Task: estimate the r²SCAN result for an In atom (bonded to 5 O and 1 H; to 6 O without the defect; 2.02 Å from the defect) at an O vacancy holding one H (charge +1; as H on metal; the missing O was bonded to 1 In, 2 Ga and 1 Zn; nearest metals Ga at 1.8 Å, In at 2.0 Å, Ga at 2.5 Å, Zn at 2.6 Å and Ga at 3.7 Å) in amorphous multicomponent oxide with In, Ga and Zn cations in a mole ratio of 1:2:1 (remark: not checked against measurements; a learned potential made the glass; without the cell's charged background, about 0.2 eV higher per unit of positive charge; with the core hole its sign may differ).
Answer: initial-state In 1s binding-energy shift (relative to its element's mean in the defect-free film) 0.31 eV and initial-state In 1s binding-energy shift (relative to the same atom without the defect) 0.57 eV